Relaxed structures from a DFT study of Mg on Ga's site next to Zn on Ga's site in GaN (P63mc)

They can include metastable forms and reference structures, such as a clean host or a free molecule. Learned potentials proposed many of the starting structures, and made any amorphous part.

A periodic cell (Ga148MgN150Zn, charge -1, net moment 1 μB), relaxed in r2SCAN:
300
Lattice="15.919 0 0 -7.9595 13.7863 0 0 0 15.5531" pbc="T T T"
Ga 6.372 1.842 0.004
Ga 9.57 1.845 0.005
Mg -0.025 1.863 0
Zn 12.737 1.869 0.023
Ga 4.769 4.592 0.001
Ga 7.964 4.595 0.002
Ga 6.368 7.347 0.002
Ga -3.188 7.362 0
Ga 3.186 7.354 0.003
Ga 9.548 7.356 0.002
Ga -4.777 10.11 0.002
Ga -1.592 10.114 0
Ga 1.594 10.109 0.002
Ga 4.775 10.098 0.003
Ga 7.958 10.108 0.002
Ga -3.187 12.87 -0.001
Ga 0.005 12.869 0
Ga 3.19 12.866 0
N -0.006 1.838 2.036
N 3.183 1.837 1.954
N 6.369 1.839 1.956
N 9.553 1.839 1.956
N 12.733 1.843 2.025
N -1.594 4.606 1.956
N 1.59 4.599 1.955
N 4.775 4.594 1.955
N 7.96 4.595 1.955
N 11.143 4.602 1.956
N -3.186 7.359 1.956
N 0.001 7.358 1.955
N 3.185 7.353 1.957
N 6.367 7.35 1.956
N 9.549 7.355 1.956
N -4.777 10.111 1.956
N -1.592 10.113 1.954
N 1.592 10.11 1.955
N 4.775 10.106 1.957
N 7.958 10.108 1.956
N -6.368 12.865 1.955
N -3.184 12.868 1.954
N 0.001 12.869 1.954
N 3.184 12.866 1.955
N 6.365 12.863 1.955
Ga 1.572 0.927 2.594
Ga 4.77 0.922 2.59
Ga 7.964 0.921 2.592
Ga 11.159 0.924 2.596
Ga 14.326 0.93 2.602
Ga -0.008 3.664 2.594
Ga 3.175 3.674 2.588
Ga 6.367 3.677 2.592
Ga 9.559 3.677 2.591
Ga 12.741 3.67 2.593
Ga -1.593 6.433 2.59
Ga 1.589 6.43 2.591
Ga 4.774 6.431 2.593
Ga 7.96 6.433 2.593
Ga 11.144 6.434 2.591
Ga -3.185 9.193 2.593
Ga 0 9.192 2.592
Ga 3.183 9.19 2.594
Ga 6.367 9.19 2.593
Ga 9.55 9.193 2.593
Ga -4.781 11.952 2.591
Ga -1.593 11.951 2.591
Ga 1.595 11.951 2.592
Ga 4.778 11.951 2.592
Ga 7.957 11.953 2.589
N 4.777 0.92 4.546
N 7.958 0.92 4.546
N 3.183 3.677 4.546
N 6.367 3.677 4.546
N 9.551 3.677 4.547
N -1.593 6.441 4.547
N 1.592 6.437 4.547
N 4.775 6.433 4.547
N 7.959 6.434 4.547
N 11.141 6.438 4.547
N -3.184 9.194 4.547
N -0.001 9.194 4.546
N 3.182 9.19 4.548
N 6.367 9.189 4.547
N 9.551 9.191 4.547
N -4.775 11.948 4.547
N -1.592 11.95 4.546
N 1.59 11.947 4.547
N 4.773 11.945 4.548
N 7.959 11.946 4.547
N 1.601 0.914 4.56
N 11.134 0.915 4.558
N 14.323 0.909 4.573
N -0.002 3.688 4.561
N 12.734 3.687 4.56
Ga -0.001 1.839 5.172
Ga 3.183 1.838 5.185
Ga 6.367 1.838 5.183
Ga 9.551 1.839 5.186
Ga 12.734 1.84 5.177
Ga -1.592 4.6 5.188
Ga 1.589 4.597 5.185
Ga 4.773 4.594 5.183
Ga 7.96 4.595 5.184
Ga 11.145 4.598 5.185
Ga -3.184 7.355 5.183
Ga -0.001 7.354 5.183
Ga 3.182 7.352 5.184
Ga 6.367 7.352 5.185
Ga 9.551 7.354 5.184
Ga -4.776 10.112 5.184
Ga -1.592 10.112 5.184
Ga 1.591 10.111 5.184
Ga 4.775 10.109 5.183
Ga 7.959 10.111 5.183
Ga -6.368 12.868 5.185
Ga -3.185 12.869 5.183
Ga 0 12.868 5.184
Ga 3.183 12.867 5.185
Ga 6.366 12.866 5.189
N 0.001 1.84 7.135
N 3.185 1.839 7.14
N 6.367 1.839 7.138
N 9.548 1.84 7.14
N 12.732 1.84 7.138
N -1.593 4.6 7.142
N 1.594 4.598 7.14
N 4.776 4.596 7.137
N 7.958 4.596 7.138
N 11.139 4.599 7.139
N -3.185 7.356 7.137
N 0 7.356 7.137
N 3.184 7.353 7.138
N 6.367 7.351 7.138
N 9.55 7.353 7.138
N -4.777 10.11 7.138
N -1.592 10.112 7.139
N 1.591 10.11 7.138
N 4.775 10.106 7.137
N 7.959 10.107 7.136
N -6.367 12.865 7.14
N -3.184 12.868 7.138
N -0.001 12.868 7.138
N 3.182 12.865 7.139
N 6.367 12.862 7.143
Ga 1.589 0.921 7.774
Ga 4.775 0.92 7.777
Ga 7.959 0.92 7.777
Ga 11.144 0.92 7.773
Ga 14.327 0.921 7.769
Ga -0.001 3.676 7.773
Ga 3.183 3.677 7.776
Ga 6.367 3.677 7.777
Ga 9.551 3.678 7.776
Ga 12.734 3.678 7.771
Ga -1.593 6.436 7.776
Ga 1.59 6.434 7.776
Ga 4.775 6.433 7.777
Ga 7.959 6.433 7.777
Ga 11.143 6.435 7.777
Ga -3.185 9.192 7.777
Ga -0.001 9.191 7.777
Ga 3.183 9.19 7.776
Ga 6.367 9.19 7.776
Ga 9.551 9.191 7.777
Ga -4.776 11.949 7.777
Ga -1.593 11.95 7.778
Ga 1.591 11.948 7.777
Ga 4.774 11.946 7.774
Ga 7.96 11.946 7.774
N 1.59 0.919 9.728
N 4.776 0.919 9.73
N 7.958 0.919 9.73
N 11.141 0.918 9.725
N 14.327 0.918 9.724
N 0 3.677 9.725
N 3.184 3.677 9.727
N 6.367 3.676 9.731
N 9.55 3.677 9.728
N 12.732 3.68 9.721
N -1.593 6.44 9.726
N 1.591 6.436 9.728
N 4.775 6.433 9.73
N 7.959 6.433 9.73
N 11.143 6.437 9.728
N -3.184 9.193 9.73
N -0.001 9.192 9.73
N 3.182 9.19 9.729
N 6.367 9.189 9.729
N 9.551 9.19 9.729
N -4.775 11.948 9.729
N -1.592 11.95 9.731
N 1.59 11.947 9.729
N 4.772 11.943 9.723
N 7.961 11.943 9.723
Ga -0.003 1.84 10.374
Ga 3.181 1.839 10.367
Ga 6.367 1.838 10.371
Ga 9.553 1.839 10.367
Ga 12.735 1.842 10.361
Ga -1.594 4.598 10.364
Ga 1.59 4.595 10.367
Ga 4.774 4.594 10.371
Ga 7.96 4.594 10.371
Ga 11.144 4.597 10.368
Ga -3.184 7.354 10.371
Ga -0.001 7.353 10.371
Ga 3.182 7.351 10.37
Ga 6.367 7.351 10.37
Ga 9.552 7.353 10.37
Ga -4.777 10.111 10.37
Ga -1.593 10.111 10.371
Ga 1.591 10.11 10.37
Ga 4.775 10.108 10.369
Ga 7.959 10.109 10.37
Ga -6.37 12.867 10.366
Ga -3.186 12.868 10.371
Ga 0 12.868 10.371
Ga 3.185 12.866 10.365
Ga 6.367 12.862 10.356
N -0.003 1.841 12.325
N 3.186 1.84 12.314
N 6.369 1.838 12.323
N 9.551 1.84 12.316
N 12.729 1.845 12.305
N -1.597 4.605 12.302
N 1.597 4.599 12.311
N 4.776 4.594 12.323
N 7.959 4.594 12.323
N 11.138 4.6 12.314
N 6.367 7.349 12.323
N -3.186 7.357 12.321
N 0 7.355 12.322
N 3.184 7.352 12.321
N 9.55 7.353 12.322
N -4.777 10.11 12.321
N -1.592 10.112 12.323
N 1.592 10.11 12.322
N 4.775 10.103 12.32
N 7.958 10.105 12.321
N 6.365 12.848 12.296
N -6.37 12.86 12.312
N -3.185 12.868 12.324
N 0.001 12.868 12.324
N 3.186 12.862 12.313
Ga 14.313 0.904 12.948
Ga 1.594 0.913 12.972
Ga 4.772 0.922 12.964
Ga 7.965 0.921 12.962
Ga 11.15 0.918 12.959
Ga -0.007 3.694 12.974
Ga 3.177 3.675 12.963
Ga 6.367 3.676 12.964
Ga 9.557 3.677 12.962
Ga 12.738 3.684 12.974
Ga -1.594 6.433 12.966
Ga 1.59 6.432 12.965
Ga 4.774 6.431 12.963
Ga 7.96 6.432 12.962
Ga 11.144 6.433 12.965
Ga -3.185 9.192 12.963
Ga 0 9.191 12.963
Ga 3.183 9.188 12.962
Ga 6.367 9.188 12.962
Ga 9.551 9.191 12.962
Ga -4.781 11.949 12.964
Ga 1.596 11.949 12.962
Ga 4.778 11.944 12.958
Ga 7.956 11.948 12.958
Ga -1.592 11.951 12.963
N 14.262 0.827 14.848
N 1.647 0.877 14.887
N 4.789 0.922 14.916
N 7.966 0.922 14.916
N 11.103 0.88 14.885
N 3.181 3.678 14.915
N 6.369 3.678 14.917
N 9.556 3.681 14.915
N 12.736 3.748 14.892
N -0.008 3.775 14.883
N 4.777 6.431 14.916
N 7.959 6.432 14.915
N -1.597 6.473 14.914
N 1.601 6.455 14.915
N 11.134 6.452 14.915
N -3.185 9.201 14.915
N 0.001 9.2 14.915
N 3.183 9.188 14.915
N 6.368 9.183 14.916
N 9.55 9.192 14.915
N -4.769 11.936 14.915
N 1.589 11.942 14.915
N 4.765 11.92 14.911
N 7.962 11.935 14.912
N -1.59 11.953 14.916
Ga 3.171 1.831 15.549
Ga -1.592 4.616 15.543
Ga 1.573 4.604 15.546
Ga -6.364 12.874 15.548
Ga 11.16 4.604 15.551
Ga 0.001 7.359 15.551
Ga 6.356 12.853 15.55

A periodic cell (Ga148MgN150Zn, charge -2), relaxed in r2SCAN:
300
Lattice="15.919 0 0 -7.9595 13.7863 0 0 0 15.5531" pbc="T T T"
Mg 0.008 1.833 0
Ga 3.183 1.824 0.006
Ga 6.367 1.836 0.005
Ga 9.548 1.838 0.003
Ga 4.765 4.59 0.003
Ga 7.957 4.595 0.003
Ga 11.15 4.591 0.002
Ga -3.185 7.355 0.003
Ga 3.185 7.354 0.003
Ga 6.367 7.353 0.002
Ga 9.55 7.354 0.003
Ga -4.774 10.111 0.005
Ga -1.594 10.11 0.001
Ga 1.592 10.11 0
Ga 4.775 10.108 0.003
Ga 7.959 10.121 0.003
Ga -6.356 12.875 0.006
Ga -0.001 12.868 0.001
N 3.249 1.873 1.925
N -6.365 12.793 1.925
N 6.385 1.838 1.956
N 9.547 1.839 1.957
N 12.712 1.837 1.955
N -0.061 1.873 2.009
N -1.603 4.616 1.955
N 1.592 4.602 1.954
N 4.782 4.61 1.955
N 7.96 4.597 1.956
N 11.14 4.597 1.956
N -3.186 7.356 1.957
N 0 7.356 1.954
N 3.184 7.357 1.957
N 6.367 7.353 1.955
N 9.55 7.352 1.956
N -4.767 10.095 1.956
N -1.59 10.11 1.955
N 1.591 10.11 1.955
N 4.772 10.107 1.957
N 7.95 10.097 1.955
N -3.181 12.865 1.951
N 0.001 12.866 1.955
N 3.18 12.865 1.954
N 6.361 12.864 1.954
Zn 1.576 0.928 2.585
Ga 4.76 0.93 2.581
Ga 7.96 0.92 2.593
Ga 11.144 0.921 2.59
Ga 14.349 0.939 2.587
Ga -0.007 3.647 2.587
Ga 3.178 3.658 2.578
Ga 6.361 3.674 2.587
Ga 9.552 3.676 2.59
Ga 12.743 3.671 2.582
Ga -1.594 6.432 2.59
Ga 1.591 6.424 2.589
Ga 4.774 6.434 2.591
Ga 7.958 6.434 2.591
Ga 11.144 6.433 2.59
Ga -3.184 9.19 2.593
Ga -0.001 9.19 2.59
Ga 3.183 9.191 2.593
Ga 6.367 9.192 2.591
Ga 9.55 9.197 2.587
Ga 1.593 11.949 2.59
Ga -4.793 11.956 2.581
Ga -1.599 11.952 2.589
Ga 4.784 11.954 2.588
Ga 7.972 11.962 2.578
N 4.78 0.92 4.545
N 7.96 0.918 4.549
N 11.136 0.918 4.549
N 3.185 3.679 4.545
N 6.368 3.677 4.545
N 9.55 3.677 4.547
N 12.733 3.677 4.546
N -1.595 6.44 4.549
N 1.592 6.438 4.547
N 4.776 6.436 4.548
N 7.959 6.434 4.547
N 11.142 6.435 4.547
N -3.183 9.191 4.549
N -0.001 9.192 4.547
N 3.182 9.192 4.548
N 6.365 9.189 4.548
N 9.55 9.19 4.545
N -4.774 11.944 4.545
N -1.592 11.948 4.546
N 1.59 11.947 4.547
N 4.772 11.945 4.547
N 7.957 11.945 4.545
N 1.597 0.916 4.63
N 14.311 0.913 4.563
N -0.003 3.693 4.563
Ga 0.009 1.833 5.158
Ga 3.169 1.831 5.177
Ga 6.361 1.836 5.179
Ga 9.55 1.838 5.183
Ga 12.737 1.836 5.182
Ga -1.589 4.595 5.182
Ga 1.59 4.591 5.179
Ga 4.769 4.592 5.177
Ga 7.957 4.595 5.182
Ga 11.145 4.594 5.18
Ga -3.184 7.354 5.183
Ga 0 7.351 5.181
Ga 3.182 7.352 5.182
Ga 6.366 7.353 5.183
Ga 9.551 7.355 5.182
Ga -4.777 10.116 5.179
Ga -1.593 10.112 5.182
Ga 1.591 10.11 5.183
Ga 4.775 10.112 5.182
Ga 7.959 10.117 5.177
Ga -6.369 12.883 5.177
Ga -3.191 12.871 5.175
Ga -0.003 12.867 5.182
Ga 3.185 12.868 5.181
Ga 6.371 12.871 5.179
N -0.01 1.844 7.14
N 3.194 1.844 7.148
N 6.37 1.839 7.136
N 9.549 1.839 7.139
N 12.728 1.84 7.14
N -1.597 4.6 7.14
N 1.593 4.599 7.14
N 4.778 4.599 7.135
N 7.959 4.596 7.137
N 11.14 4.597 7.136
N -3.186 7.353 7.139
N -0.001 7.355 7.137
N 3.184 7.354 7.138
N 6.367 7.353 7.139
N 9.55 7.352 7.137
N -4.775 10.107 7.136
N -1.592 10.11 7.138
N 1.591 10.11 7.139
N 4.774 10.109 7.138
N 7.958 10.106 7.135
N -6.368 12.855 7.148
N -3.183 12.867 7.135
N 0 12.867 7.138
N 3.181 12.867 7.137
N 6.365 12.864 7.14
Ga 1.588 0.921 7.755
Ga 4.774 0.92 7.773
Ga 7.958 0.92 7.775
Ga 11.143 0.92 7.775
Ga 14.329 0.922 7.771
Ga -0.002 3.673 7.771
Ga 3.184 3.676 7.773
Ga 6.365 3.676 7.774
Ga 9.551 3.677 7.776
Ga 12.734 3.677 7.774
Ga -1.593 6.433 7.775
Ga 1.591 6.432 7.774
Ga 4.775 6.433 7.775
Ga 7.959 6.434 7.776
Ga 11.142 6.433 7.776
Ga -3.186 9.191 7.775
Ga -0.001 9.19 7.777
Ga 3.184 9.191 7.776
Ga 6.368 9.192 7.775
Ga 9.55 9.192 7.773
Ga -4.778 11.949 7.773
Ga -1.595 11.95 7.774
Ga 1.592 11.949 7.777
Ga 4.777 11.949 7.774
Ga 7.96 11.947 7.773
N 1.591 0.92 9.718
N 4.78 0.917 9.726
N 7.96 0.919 9.729
N 11.14 0.918 9.727
N 14.325 0.919 9.726
N -0.001 3.678 9.726
N 3.186 3.68 9.725
N 6.368 3.677 9.727
N 9.551 3.677 9.729
N 12.732 3.678 9.725
N -1.593 6.437 9.727
N 1.591 6.438 9.726
N 4.776 6.435 9.729
N 7.959 6.434 9.73
N 11.142 6.434 9.729
N -3.184 9.19 9.729
N 0 9.191 9.73
N 3.183 9.191 9.73
N 6.366 9.19 9.729
N 9.551 9.19 9.727
N -4.772 11.945 9.726
N -1.591 11.947 9.728
N 1.591 11.948 9.731
N 4.772 11.946 9.726
N 7.957 11.944 9.725
Ga 0.002 1.837 10.376
Ga 3.181 1.838 10.36
Ga 6.366 1.838 10.369
Ga 9.552 1.838 10.37
Ga 12.736 1.839 10.367
Ga -1.592 4.594 10.367
Ga 1.591 4.595 10.365
Ga 4.773 4.594 10.37
Ga 7.958 4.595 10.371
Ga 11.145 4.594 10.372
Ga -3.183 7.352 10.37
Ga 0 7.351 10.371
Ga 3.182 7.352 10.37
Ga 6.366 7.353 10.37
Ga 9.551 7.354 10.371
Ga -4.777 10.111 10.369
Ga -1.593 10.11 10.37
Ga 1.592 10.11 10.371
Ga 4.776 10.111 10.37
Ga 7.959 10.112 10.37
Ga -6.369 12.87 10.36
Ga -3.185 12.868 10.369
Ga -0.001 12.868 10.37
Ga 3.185 12.868 10.371
Ga 6.368 12.868 10.365
N 0.001 1.837 12.322
N 3.192 1.842 12.302
N 6.371 1.84 12.318
N 9.55 1.839 12.321
N 12.727 1.842 12.309
N -1.6 4.6 12.309
N 1.598 4.601 12.306
N 4.779 4.597 12.319
N 7.959 4.596 12.322
N 11.141 4.596 12.323
N -3.185 7.353 12.321
N 0 7.352 12.322
N 3.185 7.354 12.32
N 6.367 7.353 12.322
N 9.551 7.352 12.322
N -4.776 10.106 12.318
N -1.592 10.11 12.322
N 1.592 10.11 12.323
N 4.775 10.108 12.32
N 7.959 10.106 12.319
N -6.367 12.858 12.302
N -3.182 12.866 12.317
N 0 12.867 12.322
N 3.184 12.867 12.322
N 6.365 12.859 12.306
Ga 1.604 0.912 12.978
Ga 4.772 0.921 12.963
Ga 7.959 0.921 12.964
Ga 11.147 0.922 12.967
Ga 14.32 0.914 12.975
Ga 0.001 3.685 12.975
Ga 3.179 3.673 12.961
Ga 6.365 3.675 12.965
Ga 9.552 3.676 12.964
Ga 12.74 3.673 12.965
Ga -1.593 6.428 12.967
Ga 1.593 6.428 12.967
Ga 4.774 6.432 12.964
Ga 7.959 6.434 12.963
Ga 11.144 6.433 12.964
Ga -3.186 9.191 12.964
Ga -0.001 9.189 12.965
Ga 3.185 9.19 12.964
Ga 6.368 9.193 12.964
Ga 9.551 9.193 12.965
Ga -4.78 11.95 12.963
Ga -1.595 11.95 12.964
Ga 1.593 11.95 12.965
Ga 4.781 11.95 12.967
Ga 7.96 11.954 12.961
N 1.676 0.87 14.877
N 4.803 0.916 14.903
N 7.961 0.919 14.914
N 11.122 0.919 14.914
N 14.249 0.873 14.879
N 3.185 3.682 14.903
N 6.369 3.678 14.915
N 9.549 3.678 14.916
N 12.733 3.677 14.914
N 0 3.767 14.879
N 4.778 6.435 14.915
N 7.959 6.434 14.915
N 11.14 6.434 14.916
N -1.603 6.452 14.914
N 1.602 6.453 14.915
N -3.183 9.189 14.914
N 0 9.193 14.915
N 3.183 9.191 14.915
N 6.367 9.188 14.915
N 9.55 9.189 14.915
N -4.759 11.926 14.903
N -1.588 11.946 14.914
N 1.59 11.947 14.915
N 4.764 11.929 14.914
N 7.955 11.944 14.903
Ga 1.578 4.594 15.548
Ga -3.19 12.87 15.549
Ga 6.362 12.879 15.548
Ga 12.744 1.823 15.551
Ga -1.574 4.596 15.551
Ga 0 7.348 15.551
Ga 3.187 12.869 15.551
